DFT results

With r2SCAN, we obtain for Mn<sub>2</sub>PtSb<sub>6</sub> (P-31m) a nearest neighbours (Mn–Sb) of 2.67 Å and a nearest neighbours (Pt–Sb) of 2.72 Å.